DFT results

formula & system & method & remark & result \\
\hline
α-cristobalite SiO2(101) with 4.9 single silanols per nm² & reaction O-Mo(NtBu)2(NMe2)* → O-Mo(NtBu)(NMe2)(NH)* + Me2C=CH2 (alkene elimination; following O-H* + Mo(NtBu)2(NMe2)2 → O-Mo(NtBu)2(NMe2)* + HNMe2; the grafted Mo is bonded to one O of the surface), 1.63 nm² cell & rev-vdW-DF2//r2SCAN+rVV10 & not checked against measurements; a lower path may exist; the path ends above the lowest product, and the step's own rise may be far lower & overall kinetic barrier for reaction and desorption (largest cumulative climb between any state and a later one) 2.15 eV \\
outdiffusion of atomic sulfur at the silicon/titanium-terminated Ti₅Si₃(0001) surface & 2.1 S/nm², most stable site at 2.15–4.3 Å depth → most stable site at depth ≤ 2.15 Å & r2SCAN+rVV10 on rescaled rev-vdW-DF2 geometries & not checked against measurements; the slab may have a lower magnetic state & overall energy barrier without zero-point correction 3.94 eV \\
N penetration into Mo(100) & N coverage 5.0 nm⁻² (4 per cell), least strongly bound atom, lowest-energy adsorption site → lowest-energy subsurface site (depth ≤ 2.15 Å), others stay on the surface & RPBE on rescaled rev-vdW-DF2 geometries & not checked against measurements & overall energy barrier without zero-point correction 2.37 eV \\
subsurface N migration toward the (10-11) surface of Ru & weakest-bound of 7 N adatoms per supercell (10.6 atoms/nm²), from its preferred site 2.15 to 4.3 Å below the surface to its preferred subsurface site in the top 2.15 Å, others still adsorbed & rev-vdW-DF2 & not checked against measurements & overall energy barrier without zero-point correction 0.73 eV; ZPE correction to E_a 0 eV; frequency prefactor evaluated at 300 °C 5.8e+12 s⁻¹ \\